{"compound": "ThU3Re8 intermetallic", "space_group": "No. 8", "method": "r2SCAN", "theoretical density [g/cc]": 18.08, "energy relative to competing phases [meV per atom]": 8, "energy of cohesion [eV atom⁻¹]": 6.92, "electronic DOS g(EF) [per eV per atom]": 1.14}
{"compound": "lanthanum scandium tin carbide La2Sc2Sn2C", "space_group": "No. 139", "method": "PBEsol", "heat of formation [eV atom⁻¹]": -0.83}